First-principles data

At the optB88-vdW level, an Ir substitutional on Zr (6-fold site) in hexagonal ZrO (space group P-62m, hexagonal) (substitution level 1/27) shows a density of states within about 0.4 eV of the Fermi level of 0.150 states/eV per atom.

At the AM05 level, Ca substituting for La in La2Cu2O5 (space group Pbam) (1 in 8) shows a density of states within about 0.4 eV of the Fermi level of 0.241 states/eV per atom.